| Formula | Symmetry | Functional | Remark | ΔE_mix vs. P4/mmm Pt5PbP and P4/mmm Pt5GeP [meV per atom] |
|---|---|---|---|---|
| Pt10PbGeP2 | I4/mmm | HSE | doubtful: the cell and its end members may not have kept one structure | 12.03 |